PBEsol run on monoclinic Cu3Si2 (No. 12) finished: longitudinal speed of sound in a polycrystal = 5.545 km/s, transverse speed of sound in a polycrystal = 2.700 km/s, elastic Debye temperature = 391.2 K
PBEsol run on orthorhombic Sr2Cu2Ga (No. 71) finished: longitudinal speed of sound in a polycrystal = 3.359 km/s, transverse speed of sound in a polycrystal = 1.883 km/s, elastic Debye temperature = 219.6 K
PBEsol run on GaNbO4 (I-4) (remark: doubtful) finished: longitudinal speed of sound in a polycrystal = 5.637 km/s
PET-MAD-S 1.6 (machine-learned potential) run on cubic Na3TaS4 (No. 215) finished: longitudinal speed of sound in a polycrystal = 3.188 km/s, transverse speed of sound in a polycrystal = 1.892 km/s, elastic Debye temperature = 181.4 K
MACE-MPA-0 (machine-learned potential) run on cubic MnRhTe (No. 216) finished: longitudinal speed of sound in a polycrystal = 4.527 km/s, transverse speed of sound in a polycrystal = 2.078 km/s, elastic Debye temperature = 259.2 K
PET-OMat-S (machine-learned potential) run on Ce3CoSn (Pm-3m) finished: longitudinal speed of sound in a polycrystal = 3.324 km/s, transverse speed of sound in a polycrystal = 1.577 km/s, elastic Debye temperature = 176.0 K
PET-OMAD-S (machine-learned potential) run on cubic Y2CuAu (No. 225) finished: longitudinal speed of sound in a polycrystal = 3.839 km/s, transverse speed of sound in a polycrystal = 1.946 km/s, elastic Debye temperature = 234.2 K
EAM (force field) run on cubic ZrFe4Au (No. 216) finished: longitudinal speed of sound in a polycrystal = 5.514 km/s, transverse speed of sound in a polycrystal = 2.823 km/s, elastic Debye temperature = 396.0 K
PBEsol run on cubic ordered Ba0.25Sr0.75Mg (No. 229) finished: longitudinal speed of sound in a polycrystal = 3.506 km/s, transverse speed of sound in a polycrystal = 1.984 km/s, elastic Debye temperature = 198.6 K